We ran r2SCAN+rVV10 on Rb2AgAuCl6 (I4/mmm) and found that its Bader partial charge averaged over Rb sites is 0.89 e, its Bader partial charge averaged over Ag sites is 0.71 e, its Bader partial charge averaged over Au sites is 0.78 e and its Bader partial charge averaged over Cl sites is -0.55 e.